{"compound": "HgZnGeS4", "space_group": "I-4", "method": "DFT-r2SCAN", "calculated least direct gap [eV]": 1.80, "calculated band gap with spin-orbit coupling [eV]": 1.74}